Computed values

Cd1 Ge1 O8 Sn2 Zn2 (C2/m) by GGA-PBEsol (remark: doubtful: the cell and its end members may not have kept one structure) → mixing enthalpy with respect to Imma CdZnSnO4 and Imma GeZnSnO4 -9.629 meV atom⁻¹